First-principles data

At the HSE06+SOC level, electrons in Cs3OCl (space group Pnma) shows a Seebeck coefficient at 600 K and a carrier concentration of 1e+18 cm⁻³ of -458 μV/K, a Seebeck coefficient at 600 K and a carrier concentration of 1e+19 cm⁻³ of -265 μV/K and a Seebeck coefficient at 600 K and a carrier concentration of 1e+20 cm⁻³ of -100 μV/K.
At the r²SCAN+SOC level, electrons in HoH3 (space group P-3c1) (remark: The undoped crystal's own electrons and holes change the coefficient by 10 μV/K or more up to 10¹⁹ per cm³ at 300 K, up to 10²⁰ at 600 K and up to 10²⁰ at 900 K, and the second set's often at heavier doping and lower temperature too. Those values, of which some even have their sign reversed, hang on the gap, and on giving electrons and holes the same relaxation time. r2SCAN usually makes a gap too narrow. In the DFT code and without spin-orbit coupling, HSE06 gives these bands a gap of 0.18 eV) shows a Seebeck coefficient at 600 K and a carrier concentration of 1e+18 cm⁻³ of 9 μV/K, a Seebeck coefficient at 600 K and a carrier concentration of 1e+19 cm⁻³ of -15 μV/K and a Seebeck coefficient at 600 K and a carrier concentration of 1e+20 cm⁻³ of -95 μV/K.
According to r²SCAN+SOC, free holes in BiISe (space group #62) (remark: The undoped crystal's own electrons and holes change the coefficient by 10 μV/K or more up to 10¹⁸ per cm³ at 900 K, and the second set's often at heavier doping and lower temperature too. Those values hang on the gap, and on giving electrons and holes the same relaxation time. r2SCAN usually makes a gap too narrow. HSE06 gives these bands a gap of 1.39 eV) has a Seebeck coefficient at 600 K and a carrier concentration of 1e+18 cm⁻³ of 701 μV/K, a Seebeck coefficient at 600 K and a carrier concentration of 1e+19 cm⁻³ of 503 μV/K, a Seebeck coefficient at 600 K and a carrier concentration of 1e+20 cm⁻³ of 307 μV/K and a Seebeck coefficient at 600 K and a carrier concentration of 1e+21 cm⁻³ of 131 μV/K.
According to HSE06+SOC, n-type conduction in O$_{4}$Pb$_{3}$ (space group #55) has a Seebeck coefficient at 600 K and a carrier concentration of 1e+18 cm⁻³ of -558 μV/K, a Seebeck coefficient at 600 K and a carrier concentration of 1e+19 cm⁻³ of -361 μV/K, a Seebeck coefficient at 600 K and a carrier concentration of 1e+20 cm⁻³ of -177 μV/K and a Seebeck coefficient at 600 K and a carrier concentration of 1e+21 cm⁻³ of -56 μV/K.
According to r²SCAN+SOC, free holes in Ba$_{2}$F$_{6}$OSn (space group #9) (remark: The holes are so heavy that they may hop rather than move in bands, which the calculation assumes) has a Seebeck coefficient at 600 K and a carrier concentration of 1e+18 cm⁻³ of 760 μV/K, a Seebeck coefficient at 600 K and a carrier concentration of 1e+19 cm⁻³ of 561 μV/K, a Seebeck coefficient at 600 K and a carrier concentration of 1e+20 cm⁻³ of 362 μV/K and a Seebeck coefficient at 600 K and a carrier concentration of 1e+21 cm⁻³ of 158 μV/K.
At the r²SCAN+SOC level, n-type conduction in GeMg$_{2}$O$_{4}$ (space group #62) shows a Seebeck coefficient at 600 K and a carrier concentration of 1e+18 cm⁻³ of -466 μV/K, a Seebeck coefficient at 600 K and a carrier concentration of 1e+19 cm⁻³ of -272 μV/K and a Seebeck coefficient at 600 K and a carrier concentration of 1e+20 cm⁻³ of -107 μV/K.
According to r²SCAN+SOC, n-type conduction in Al$_{2}$BaGeS$_{6}$ (space group #1) has a Seebeck coefficient at 600 K and a carrier concentration of 1e+18 cm⁻³ of -723 μV/K, a Seebeck coefficient at 600 K and a carrier concentration of 1e+19 cm⁻³ of -525 μV/K, a Seebeck coefficient at 600 K and a carrier concentration of 1e+20 cm⁻³ of -328 μV/K and a Seebeck coefficient at 600 K and a carrier concentration of 1e+21 cm⁻³ of -138 μV/K.
At the HSE06+SOC level, n-type conduction in B$_{6}$O$_{18}$Pb$_{8}$Zn (space group #148) shows a Seebeck coefficient at 600 K and a carrier concentration of 1e+18 cm⁻³ of -720 μV/K, a Seebeck coefficient at 600 K and a carrier concentration of 1e+19 cm⁻³ of -522 μV/K, a Seebeck coefficient at 600 K and a carrier concentration of 1e+20 cm⁻³ of -323 μV/K and a Seebeck coefficient at 600 K and a carrier concentration of 1e+21 cm⁻³ of -118 μV/K.